First-principles data

When K2HF (P4/mmm) is calculated with r2SCAN+rVV10, the density is 2.07 g/cm³ and the cohesive energy is 2.89 eV/atom. We ran r2SCAN+rVV10 on In2KS3 (P-3m1) and found that its net moment is 0.00 μB per atom.